| Crystal | Case | Functional | Remark | Result |
|---|---|---|---|---|
| a 5-atom Re cluster on bare NiAl(110) | lowest flat-lying form | r2SCAN+rVV10 | - | shortest Re-Re distance within the cluster 2.33 Å; shortest distance to a surface Ni atom 2.36 Å; net Bader charge on the cluster -2.68 e; net Hirshfeld spin moment on the cluster 1.3 μB; adhesion energy against the free cluster frozen in this shape (positive if bound) 14.07 eV |
| a 2-atom Re cluster on bare monoclinic HfO2(-111) | lowest heaped or upright form | r2SCAN+rVV10 | the heaped form may be barely stable, or a saddle | shortest Re-Re distance within the cluster 2.13 Å; shortest distance to a surface O atom 2.05 Å; net Bader charge on the cluster 0.28 e; net Hirshfeld spin moment on the cluster 1.9 μB; adhesion energy against the free cluster frozen in this shape (positive if bound) 3.26 eV |